| compound | space group | case | theory | V/N [Å3/atom] |
|---|---|---|---|---|
| rhombohedral Al2NP | R3m | under an applied pressure of 6 GPa | PET-OMat-S (machine-learned potential) | 14 |